Calculated properties

## Bi2RhNi in P-3m1
r²SCAN results
states at the Fermi level per eV per atom of its element (Ni 3d): 0.64
states at the Fermi level per eV per atom of its element (Rh 4d): 0.66
states at the Fermi level per eV per atom of its element (Bi 6s): 0.073
states at the Fermi level per eV per atom of its element (Bi 6p): 0.38

## Pt4Ba2GeAs3 in P-4m2
r²SCAN results
states at the Fermi level per eV per atom of its element (Ba 5d): 0.48
states at the Fermi level per eV per atom of its element (Pt 5d): 0.45
states at the Fermi level per eV per atom of its element (Ge 4s): 0.11
states at the Fermi level per eV per atom of its element (Ge 4p): 0.36
states at the Fermi level per eV per atom of its element (As 4s): 0.060
states at the Fermi level per eV per atom of its element (As 4p): 0.54

## Ga3CdSr in I-4m2
r²SCAN results
states at the Fermi level per eV per atom of its element (Sr 4d): 0.25
states at the Fermi level per eV per atom of its element (Cd 4d): 0.013
states at the Fermi level per eV per atom of its element (Ga 4s): 0.028
states at the Fermi level per eV per atom of its element (Ga 4p): 0.23

## TiPd2Ag in P4/mmm
r²SCAN results
states at the Fermi level per eV per atom of its element (Ti 3d): 1.29
states at the Fermi level per eV per atom of its element (Pd 4d): 0.18
states at the Fermi level per eV per atom of its element (Ag 4d): 0.035

## AlAuCu4 in C2/m
r²SCAN results
states at the Fermi level per eV per atom of its element (Cu 3d): 0.10
states at the Fermi level per eV per atom of its element (Au 5d): 0.082
states at the Fermi level per eV per atom of its element (Al 3p): 0.46

## Al2Au4ScLa in R-3m
r²SCAN results
states at the Fermi level per eV per atom of its element (La 5d): 0.94
states at the Fermi level per eV per atom of its element (La 4f): 0.090
states at the Fermi level per eV per atom of its element (Sc 3d): 0.72
states at the Fermi level per eV per atom of its element (Au 5d): 0.094
states at the Fermi level per eV per atom of its element (Al 3p): 0.51

## Zr2NiTe4 in Cm
r²SCAN+rVV10 results
states at the Fermi level per eV per atom of its element (Ni 3d): 0.20
states at the Fermi level per eV per atom of its element (Zr 4d): 0.22
states at the Fermi level per eV per atom of its element (Te 5s): 0.003
states at the Fermi level per eV per atom of its element (Te 5p): 0.067

## Zn2Cu3Y in Cmmm
r²SCAN results
states at the Fermi level per eV per atom of its element (Y 4d): 1.33
states at the Fermi level per eV per atom of its element (Cu 3d): 0.12
states at the Fermi level per eV per atom of its element (Zn 3d): 0.012

## Sb5Se5S2 in C2/m
r²SCAN+rVV10 results
states at the Fermi level per eV per atom of its element (Sb 5s): 0.008
states at the Fermi level per eV per atom of its element (Sb 5p): 0.31
states at the Fermi level per eV per atom of its element (Se 4p): 0.055
states at the Fermi level per eV per atom of its element (S 3p): 0.061

## Ca3ZnSi2 in Pnma
r²SCAN results
states at the Fermi level per eV per atom of its element (Ca 3d): 0.30
states at the Fermi level per eV per atom of its element (Zn 3d): 0.009
states at the Fermi level per eV per atom of its element (Si 3p): 0.29

## CoPdAs6 in C2/m
r²SCAN results
states at the Fermi level per eV per atom of its element (Co 3d): 0.81
states at the Fermi level per eV per atom of its element (Pd 4d): 0.42
states at the Fermi level per eV per atom of its element (As 4s): 0.072
states at the Fermi level per eV per atom of its element (As 4p): 0.22

## Ca3Ni2Zn9 in Immm
r²SCAN results
states at the Fermi level per eV per atom of its element (Ca 3d): 0.54
states at the Fermi level per eV per atom of its element (Ni 3d): 0.59
states at the Fermi level per eV per atom of its element (Zn 3d): 0.008

## Hf4GaGe7 in I-4m2
r²SCAN results
states at the Fermi level per eV per atom of its element (Hf 5d): 0.37
states at the Fermi level per eV per atom of its element (Ga 4s): 0.016
states at the Fermi level per eV per atom of its element (Ga 4p): 0.16
states at the Fermi level per eV per atom of its element (Ge 4s): 0.024
states at the Fermi level per eV per atom of its element (Ge 4p): 0.13

## Y6PTe3S2 in C2/m
r²SCAN+rVV10 results
states at the Fermi level per eV per atom of its element (Y 4d): 0.50
states at the Fermi level per eV per atom of its element (P 3p): 0.049
states at the Fermi level per eV per atom of its element (Te 5s): 0.005
states at the Fermi level per eV per atom of its element (Te 5p): 0.066
states at the Fermi level per eV per atom of its element (S 3p): 0.037

## Sm3Ru2Ge2 in Pbcm
r²SCAN results
states at the Fermi level per eV per atom of its element (Sm 5d): 0.31
states at the Fermi level per eV per atom of its element (Ru 4d): 0.39
states at the Fermi level per eV per atom of its element (Ge 4s): 0.015
states at the Fermi level per eV per atom of its element (Ge 4p): 0.22

## Ca3Ni2Sn2 in Pbcm
r²SCAN results
states at the Fermi level per eV per atom of its element (Ca 3d): 0.23
states at the Fermi level per eV per atom of its element (Ni 3d): 0.50
states at the Fermi level per eV per atom of its element (Sn 5s): 0.020
states at the Fermi level per eV per atom of its element (Sn 5p): 0.46

## Ni8Sc in I4/mmm
r²SCAN results
states at the Fermi level per eV per atom of its element (Sc 3d): 0.21
states at the Fermi level per eV per atom of its element (Ni 3d): 0.81

## Zr4GeC2 in Cmcm
r²SCAN results
states at the Fermi level per eV per atom of its element (Zr 4d): 0.60
states at the Fermi level per eV per atom of its element (Ge 4s): 0.009
states at the Fermi level per eV per atom of its element (Ge 4p): 0.21
states at the Fermi level per eV per atom of its element (C 2p): 0.12

## AgPd14Ni in Amm2
r²SCAN results
states at the Fermi level per eV per atom of its element (Ni 3d): 1.00
states at the Fermi level per eV per atom of its element (Pd 4d): 1.00
states at the Fermi level per eV per atom of its element (Ag 4d): 0.11

## Au3Pt2La4 in P-3m1
r²SCAN results
states at the Fermi level per eV per atom of its element (La 5d): 0.85
states at the Fermi level per eV per atom of its element (La 4f): 0.11
states at the Fermi level per eV per atom of its element (Pt 5d): 0.15
states at the Fermi level per eV per atom of its element (Au 5d): 0.070

## Pd12VCa3 in P4/mmm
r²SCAN results
states at the Fermi level per eV per atom of its element (Ca 3d): 0.13
states at the Fermi level per eV per atom of its element (V 3d): 1.35
states at the Fermi level per eV per atom of its element (Pd 4d): 0.59

## AuFeSc2C in P4/mmm
r²SCAN results
states at the Fermi level per eV per atom of its element (Sc 3d): 0.34
states at the Fermi level per eV per atom of its element (Fe 3d): 0.26
states at the Fermi level per eV per atom of its element (Au 5d): 0.063
states at the Fermi level per eV per atom of its element (C 2p): 0.044

## Ga3Pd4Sr2Sb in P-4m2
r²SCAN results
states at the Fermi level per eV per atom of its element (Sr 4d): 0.31
states at the Fermi level per eV per atom of its element (Pd 4d): 0.20
states at the Fermi level per eV per atom of its element (Ga 4s): 0.075
states at the Fermi level per eV per atom of its element (Ga 4p): 0.45
states at the Fermi level per eV per atom of its element (Sb 5s): 0.039
states at the Fermi level per eV per atom of its element (Sb 5p): 0.35

## AlNb2Sb3 in P-4m2
r²SCAN results
states at the Fermi level per eV per atom of its element (Nb 4d): 0.43
states at the Fermi level per eV per atom of its element (Al 3p): 0.038
states at the Fermi level per eV per atom of its element (Sb 5s): 0.006
states at the Fermi level per eV per atom of its element (Sb 5p): 0.067

## Fe2Ti3Hf2 in C2/m
r²SCAN results
states at the Fermi level per eV per atom of its element (Hf 5d): 1.02
states at the Fermi level per eV per atom of its element (Ti 3d): 0.88
states at the Fermi level per eV per atom of its element (Fe 3d): 0.56

## Fe4MgY in F-43m
r²SCAN results
states at the Fermi level per eV per atom of its element (Y 4d): 0.40
states at the Fermi level per eV per atom of its element (Fe 3d): 0.54

## Sc5RhAl4 in P4/mmm
r²SCAN results
states at the Fermi level per eV per atom of its element (Sc 3d): 0.53
states at the Fermi level per eV per atom of its element (Rh 4d): 0.54
states at the Fermi level per eV per atom of its element (Al 3p): 0.14

## IrRh4Fe3 in Pmma
r²SCAN results
states at the Fermi level per eV per atom of its element (Fe 3d): 0.60
states at the Fermi level per eV per atom of its element (Rh 4d): 0.60
states at the Fermi level per eV per atom of its element (Ir 5d): 0.92

## Pt2ThAc in R-3m
r²SCAN results
states at the Fermi level per eV per atom of its element (Ac 6d): 0.35
states at the Fermi level per eV per atom of its element (Ac 5f): 0.10
states at the Fermi level per eV per atom of its element (Th 6d): 0.38
states at the Fermi level per eV per atom of its element (Th 5f): 0.17
states at the Fermi level per eV per atom of its element (Pt 5d): 0.041

## Rh5Sc2P2 in P4/mmm
r²SCAN results
states at the Fermi level per eV per atom of its element (Sc 3d): 0.21
states at the Fermi level per eV per atom of its element (Rh 4d): 0.46
states at the Fermi level per eV per atom of its element (P 3p): 0.13

## Cu3Te4 in C2/m
r²SCAN results
states at the Fermi level per eV per atom of its element (Cu 3d): 0.21
states at the Fermi level per eV per atom of its element (Te 5s): 0.018
states at the Fermi level per eV per atom of its element (Te 5p): 0.68

## YbB2O4 in Pbcn
r²SCAN results
states at the Fermi level per eV per atom of its element (Yb 5d): 0.001
states at the Fermi level per eV per atom of its element (Yb 4f): 0.63
states at the Fermi level per eV per atom of its element (B 2p): 0.001
states at the Fermi level per eV per atom of its element (O 2p): 0.001